When a Zn atom (bonded to 4 O; to 5 O without the defect; 2.98 Å from the defect) at interstitial H (charge -1; as H on metal; nearest metals Zn at 1.7 Å, In at 1.9 Å, Zn at 3.0 Å, Ga at 3.3 Å and Ga at 3.5 Å) in reduced-density amorphous InGaZnO4 (ρ = 5.53 g cm⁻³) is calculated with LAK on r2SCAN geometries (remark: such values missed their lab check; a learned potential made the glass; usually not the lowest form at this charge; the sign means little, as η is near 1), the quadrupole coupling C_Q of ⁶⁷Zn is 19.1 MHz.